With PBE, we obtain for ThIrAu (I4/mmm) a calculated density of 15.91 g/cm^3, a ΔE vs. competing phases of -34 meV/atom, a crystal binding energy relative to isolated atoms of 6.38 eV atom⁻¹ and a density of states at the Fermi energy of 0.33 per eV per atom.

Calculations on SrMg$_{2}$Pd$_{2}$ (I4/mmm) with r2SCAN, from the optical spectrum yield a Drude plasma frequency of 5.29 eV.

Calculations on Ca$_{2}$PCl (R$\bar{3}$m) with r2SCAN+rVV10 yield a ΔE$_{f}$ of -1.96 eV atom⁻¹.

Calculations on PaO$_{2}$(IO$_{3}$) (Pna2$_{1}$) with HSE06 yield a calculated band gap E$_{g}$ of 4.90 eV.